Simulation summary

According to r2SCAN+rVV10, the band of the rock of SiH2 bonded to Cl and Si (mixed with the motion of the slab's own bonds; one mode per cell) at the reacting site after the step SiH2Cl2(g) → SiH2Cl* + Cl* (at an adatom and the nearest rest atom (bare Si and bare Si)) on clean Si(111)-2×2 with adatoms (cell area 1.5 nm²) (remark: the product may have lower forms) has a contrib. of named motion to band of 71 %.
At the r2SCAN+rVV10 level, the band of the skeletal bend at N bonded to two C and Hf (mixed with the skeletal bend at Hf bonded to two N and two O; 2 modes per cell) at the reacting site after the step O-H* + O-Hf(NEtMe)3* → (O)2Hf(NEtMe)2* + HNEtMe (earlier: Hf(NEtMe)4 binds at O-H and loses NEtMe as HNEtMe) on amorphous SiO2 with 4.1 OH per nm² (1.5 nm² cell) (remark: one small patch, and a learned potential made the glass; the product may have lower forms) shows a contrib. of named motion to band of 42 %.
According to r2SCAN+rVV10, the band of the bend of CH bonded to two C and Ru (the 6th highest in wavenumber of 7 such; 2 modes per cell) at the reacting site after the step aniline → NHPh* + H* (aniline dissociates at a bond to H) on clean Ru(0001) (cell area 1.0 nm²) (remark: the product may have lower forms) has a contrib. of named motion to band of 74 %.
At the r2SCAN+rVV10 level, the band of the up-and-down vibration of H bonded to three W (mixed with the in-plane vibration of H bonded to three W; one mode per cell) at the reacting site before the step Cl* + H* → HCl (earlier: HCl dissociates at a bond to H) on clean W(110) (cell area 1.1 nm²) shows a contrib. of named motion to band of 60 %.